{"formula": "monoclinic hafnium molybdate", "sg": "C2/c, No. 15", "case": "uniaxial strain ε = +1.5% along [100]", "xc": "DFT-PBEsol", "remark": "without LO-TO splitting", "highest zone-center phonon [cm⁻¹]": 999}
{"formula": "Y2OSeF2", "sg": "R-3m, No. 166", "xc": "DFT-HSE06", "calculated band gap [eV]": 3.68}
{"formula": "bismuth trisulfide (Bi2S3)", "sg": "P21/c, No. 14", "xc": "HISS", "calculated smallest direct gap [eV]": 1.400, "experimental value": "Bi2S3 (Pnma): smallest direct gap 1.7 eV (electrodeposited film)"}
{"formula": "InGaSe3", "sg": "P63/mmc, No. 194", "xc": "MACE-MPA-0 (machine-learned potential)", "lowest optical phonon at the zone centre (negative if imaginary) [cm⁻¹]": -90.33}